Simulation summary

Compound, Space group, System, Theory, Remark, Result
AlOs, Pm-3m, Ta incorporated on the Os sublattice (TaOs), r2SCAN, -, q_Bader(Ta) 0.88 e; magnetic moment on the Ta atom 0 Bohr magnetons; trace of the relaxation volume tensor 6.4 Å^3; d_min(Ta-Al) 2.74 angstrom; d_min(Ta-Os) 2.87 angstrom
hydroxylated (001) face of anatase-phase TiO2 bearing 4.7 terminal OH groups per square nanometer, -, "surface O atom (bonded to Ti, and to Ti of the adsorbate; level with the adsorbate-free surface's top heavy atom; one of 2 alike) beside the adsorbed product of the step O-H* + O-TiBr3* → (O)2TiBr2* + HBr (earlier: TiBr4 binds at O-H and loses Br as HBr), adsorption density 0.78 nm⁻²", r²SCAN ΔSCF on r²SCAN+rVV10 geometries, "its lab check passed, but had no case like this; the real surface's full reconstruction is left out; the product may have lower forms", "binding energy E_b of the oxygen 1s level with respect to the vacuum level of the surface without adsorbates (calibrated to one measured line) 536.02 eV; ΔBE(O 1s) vs. the substrate peak 0.37 eV; O 1s XPS shift due to initial-state effects, measured from the substrate's own peak 0.09 eV; relaxation contribution to the O 1s chemical shift with respect to the substrate peak 0.28 eV"
In2O3, Ia-3, "bixbyite structure, shear on (011) along [11-1], other stress components relaxed", HSE06 on r²SCAN geometries, the same calculation in r2SCAN missed its lab check; earlier instabilities weren't tested, estimated ideal shear strength (ISS) at the peak strain from r2SCAN 12.5 GPa
the reaction Ti(CH3)2* + H* → Ti(CH3)* + CH4* on Si/Ti-terminated C54-TiSi2(131) (axes a < b < c), -, -, RPBE//rev-vdW-DF2, this method puts whole depositions too far uphill, energy of reaction with all species adsorbed separately 0.38 eV
theta-Al2O3, -, "Mg-N pair (MgAl–NO), charge state +1, 3-fold coordinated O site, C1 symmetry", r2SCAN, -, N-O bond distance at the defect site 1.401 angstrom; total spin magnetic moment 1 Bohr magnetons
amorphous In-Ga-Zn oxide (In:Ga:Zn = 1:2:1), -, "Zn atom (bonded to 4 O at 2.00 to 2.05 Å), defect-free, quenched sample 7", r2SCAN, such values missed their lab check; a learned potential made the glass, ⁶⁷Zn quadrupolar coupling constant C_Q 10.1 MHz; electric field gradient asymmetry parameter 0.29
an extra Pt atom in amorphous Ru72B28, -, "relaxed from the largest voids, mean over sites", RPBE on r²SCAN geometries, not checked against measurements; a learned potential made the glass, formation energy in the Pt-rich limit (bulk Pt reference) 0.79 eV
N2O* → NO* + N* on Ru(0001) at a precoverage of 1.3 COD per nm², -, "1.59 nm² cell, cod: 1,5-cyclooctadiene", RPBE//rev-vdW-DF2, -, "barrier height from the adsorbed reactant to the transition state 0.11 eV; reverse barrier referenced to the products adsorbed separately 2.37 eV; apparent activation barrier, referenced to the gas-phase reactant -0.07 eV"
bare monoclinic HfO2(-111), -, "B atom (bonded to 3 F, and to O of the surface) of intact adsorbed BF3, coverage 0.76 per nm²", HSE06 ΔSCF on r²SCAN+rVV10 geometries, not checked against measurements, E_B(B 1s) − E_B(B 1s of B bonded to 3 F in gas-phase BF3) -3.69 eV
a-In-Ga-O (cation ratio In:Ga = 1:2), -, "Ga atom (neighbours O at 1.79, 1.83, 1.86 and 1.90 Å; nearest metal Ga at 2.92 Å; 2.4 Å from the defect) at interstitial H (charge +1; as a hydroxyl; nearest metals Ga at 2.4 Å, Ga at 2.4 Å, Ga at 3.0 Å, Ga at 3.1 Å and In at 3.4 Å)", HSE06 on r²SCAN geometries, such values missed their lab check; a learned potential made the glass, C_Q(⁷¹Ga) -16.7 MHz; electric field gradient asymmetry parameter 0.38
the reaction CHCCHCHCHC* → CCHCHCHC* + CH* on Pt(111), -, -, optB88-vdW//rev-vdW-DF2, the same calculation in rev-vdW-DF2 missed its lab check, barrier height from the adsorbed reactant to the transition state 1.19 eV
the gas-phase dissociative ionization e⁻ + MnCp(CO)2(NH3) → MnCp(CO)(NH3) + CO⁺ + 2 e⁻, -, -, B2GP-PLYP-D3(BJ)//ωB97X-D3(BJ), not checked against measurements; the double hybrid and the other functionals disagree; a ground state's spin is unsure; spin-contaminated, thermodynamic threshold energy at 0 K 17.01 eV
monoclinic ZrO2, -, "Hf-Y pair (HfZr–YZr), charge +1, spin 1, about C1 symmetry, nucleus: O with 3 Zr at 2.07 to 2.17 Å, 2.67 Å from the atom with the most spin", PBEsol on HSE06 geometries, -, a_iso(¹⁷O) -3.47 MHz; ¹⁷O dipolar hyperfine coupling T (A∥ = a_iso + 2T) -7.08 MHz; ¹⁷O NQCC 1.06 MHz; integrated spin magnetization in the atom's Voronoi volume 0.092 electrons
"SiH2I2 on MnP-type RhSi(011) (axes b < a < c), Si termination, precovered with 8.8 Cl per nm²", -, surface cell area 1.58 nm², RPBE//rev-vdW-DF2, the same calculation in rev-vdW-DF2 missed its lab check on clean surfaces; an adsorbed state may be short-lived; it may split as it lands; it binds differently on the clean surface, "E_ads − E_ads(clean surface), positive if weaker 1.19 eV"
a-Ga-Zn-O (cation ratio Ga:Zn = 5:1), -, "13 non-hydroxyl O atoms (those within 4 Å of the defect) at interstitial H (charge +1; as a hydroxyl; nearest metals Ga at 2.4 Å, Zn at 2.6 Å, Ga at 2.6 Å, Zn at 3.1 Å and Ga at 3.1 Å)", r2SCAN, "not checked against measurements; a learned potential made the glass; includes a lasting rearrangement of the glass; without the cell's charged background, about 0.2 eV higher per unit of positive charge", mean initial-state O 1s core-level shift (CLS) in binding energy vs. the same atoms without the defect 0.15 eV
the reaction cyclo[C(CH2CH3)(SiCl3)CHCHCHCH]* → cyclo[C(CH2CH3)(SiCl2)CHCHCHCH]* + Cl* on Ni/Si-terminated NiSi(010) (axes b < a < c), -, -, optB88-vdW//rev-vdW-DF2, the same calculation in rev-vdW-DF2 missed its lab check, "barrier height from the adsorbed reactant to the transition state 1.36 eV; apparent activation barrier, referenced to the gas-phase reactant -0.75 eV"
B3 AlP, -, "Mg at an interstitial site (Mg_i), 1×10²⁰ cm⁻³ of defects in the +2 charge state, neglecting phonon-carrier scattering", r²SCAN + T-matrix and Boltzmann transport, this method missed its lab check on dopants that give free carriers; the defect's scattering is probably a little low, κ_L reduction at room temperature 40 %; defect contribution to the thermal resistivity at room temperature 6.4 m K/kW
AlI3* → AlI2* + I* over Al-terminated Al3Ti(110) in the presence of 3.6 CH3CH(CH3)O per nm², -, surface cell area 1.4 nm², r²SCAN+rVV10//rev-vdW-DF2, "the same calculation in rev-vdW-DF2 missed its lab check on clean surfaces' barriers; the saddle has no imaginary mode on a rigid slab; the layer rearranges into a higher form than its reference, and a lower one may exist; the top lies below the separated reactants or products", "change in transition-state energy from the clean surface, with both energies relative to the gas 1.24 eV"
Ge, -, "Au at an interstitial site (Au_i), charge state +1", PBEsol (partly with r²SCAN force constants) + T-matrix, "not checked against measurements; the host's gap nearly or wholly closes in this functional; rough, as an atom is too loosely held to be harmonic; sensitive to a small gap between the defect's levels", "lowest resonant phonon-scattering frequency, sharp or broad, from the scattering phase shifts 0.70 THz"
wurtzite AlN(0001) sandwiched between short-circuited Ru(0001) electrodes, -, "8 cation planes thick, hcp Ru strained to fit the film, abrupt single-domain model, with 1/3 H added for each outermost cation at its top interface, polarized away from the top interface", PBEsol on r²SCAN+rVV10 geometries, not checked against measurements; includes any change in the interface's reconstruction, "hydrogenation energy of the interface relative to the stoichiometric one, referenced to H2 at 0 K, uncorrected 0.21 eV per H added"
P3̅m1 HfS2 with N at 6.2×10²⁰ cm⁻³ on 2.08% of S sites, -, "layered bulk crystal, periodic neutral dopants, pristine r2SCAN+rVV10 cell, no SOC", LAK on r²SCAN+rVV10 geometries, the same calculation in HSE06 missed its lab check, optical effective mass of the valence-band holes 0.910 m₀; plasma energy E_p without background dielectric screening 0.970 eV
reaction SiHCl3* → SiHCl2* + Cl* on Ru/Si-terminated CsCl-type RuSi(110) precovered with 14.4 Si per nm², -, surface cell area 0.97 nm², rev-vdW-DF2, this method missed its lab check on clean surfaces' barriers; the surface itself rearranges; it binds differently on the clean surface; the clean surface's value is doubtful, "change in transition-state energy from the clean surface, with both energies relative to the gas 0.10 eV"
SiF2* on Si-terminated HfSi(210) (cell axes b < c < a), -, -, rev-vdW-DF2, this method missed its lab check, "adsorption energy (negative values indicate binding) -1.90 eV; formation energy (gas-phase references: HF, SiH4, H2) -3.00 eV"
a-Ga-Zn-O (cation ratio Ga:Zn = 2:1), -, "O atom (bonded to 2 Ga and 1 Zn; 1.60 Å from the defect) at an O vacancy (charge 0; the missing O was bonded to 3 Ga; nearest metals Ga at 1.4 Å, Ga at 2.2 Å, Ga at 2.8 Å, Zn at 3.3 Å and Ga at 3.3 Å)", r2SCAN, such values missed their lab check; a learned potential made the glass, C_Q(¹⁷O) 5.15 MHz; electric field gradient asymmetry parameter 0.36
a-In-Zn-O (cation ratio In:Zn = 1:5), -, "O atom (bonded to 1 In and 2 Zn; 2.82 Å from the defect) at interstitial H (charge -1; as H on metal; nearest metals Zn at 1.7 Å, Zn at 1.7 Å, Zn at 2.1 Å, Zn at 2.6 Å and In at 3.1 Å)", HSE06 on r²SCAN geometries, such values missed their lab check; a learned potential made the glass; usually not the lowest form at this charge, C_Q(¹⁷O) -3.28 MHz
"AlN(0001), with NH2 on three in four of the top Al atoms and NH3 on the rest, after adsorbing 1.0 HCl per nm²", -, "reaction HCl(g) → HCl(surface, split or whole), 1.00 nm² cell", RPBE//r²SCAN+rVV10, "not checked against measurements; a rebuilt layer, which a real surface needn't reach; the polar slab has an unscreened field", "coverage-averaged reaction energy, 0 → this coverage -1.26 eV"
GeSe2 glass, -, one Kr atom, r²SCAN+rVV10, "not checked against measurements; a learned potential made the glass; in some cells one of the path's saddles is unconfirmed, so the barrier may be too low", "permeation energy barrier ΔE_perm (top of the easiest pathway through the glass, with the free gas as zero), median value for 5 cells 0.93 eV; permeation barrier height ΔE‡ + ΔZPE (highest point of the easiest path through the glass minus the free gas, median of 5 cells) 0.94 eV"
amorphous In-Ga-Zn oxide (In:Ga:Zn = 1:4:1), -, "O atom (neighbours Ga at 1.84 Å (which has 4 O), Zn at 1.92 Å (4 O), In at 2.26 Å (5 O)), defect-free, quenched sample 5, 1 eV broadening, energy scale calibrated to ZnO's measured peak", r²SCAN with a full core hole, such values missed their lab check; a learned potential made the glass, oxygen K-edge photoabsorption onset (defined by σ reaching 0.25 Mb) 532.02 eV; centroid energy of the O K-edge absorption spectrum between 528 and 548 eV 538.44 eV; O K-edge NEXAFS peak position (1st of 4) 533.8 eV; energy of the 2nd of 4 peaks in the O K-edge XANES 537.0 eV; energy of the 3rd of 4 peaks in the O K-edge XAS spectrum 540.2 eV; energy position of peak 4 of 4 in the O K-edge X-ray absorption near-edge structure 543.6 eV
P, Cmce, "orthorhombic black phosphorus, a < c < b setting, relaxed uniaxial [010] tension", optB88-vdW, -, Cauchy stress at 1% tensile strain 0.43 GPa; Cauchy stress at 2.5% tensile strain 0.97 GPa; Cauchy stress at 5% tensile strain 1.60 GPa
ZrN, Fm-3m, "in compression along [100], other stresses relaxed", r2SCAN, past the first instability in r2SCAN, "minimum phonon frequency over q-points commensurate with a small supercell at a compressive strain of 14% (excluding acoustic modes at Γ, imaginary given as negative) -6.05 THz; minimum phonon frequency over q-points commensurate with a small supercell at a compressive strain of 22% (excluding acoustic modes at Γ, imaginary given as negative) -27.65 THz"
otherwise H-covered GaN(0001) surface at +3.0% biaxial in-plane strain, -, "reaction NH3(g) + CH3* → NH2* + CH4(g) (exchange with a surface group; the molecule's H atom bonds to the surface group's C atom, and the rest of the molecule stays on the surface) at a surface Ga atom, 0.75 ML H coverage, H on an adjacent Ga, 1.11 nm² surface cell", HSE06-D3(BJ)//r²SCAN+rVV10, not checked against measurements, "E_ads of the unreacted molecule (negative = bound) -1.90 eV; overall reaction energy, from separated reactants to separated products -0.51 eV; E_rxn with the gaseous product still adsorbed, relative to the separated reactants -0.62 eV; desorption energy of the gaseous product 0.11 eV"
wurtzite GaN with 4.17% Fe on the cation sublattice, -, "fully relaxed, one Ga46Fe2N48 SQS, uniform switching through the layered hexagonal (P6_3/mmc) structure", r²SCAN+rVV10, -, volume per cation at the transition state 22.21 Å^3; saddle-point c/a ratio 1.420; calculated band gap (at the transition state) 1.54 eV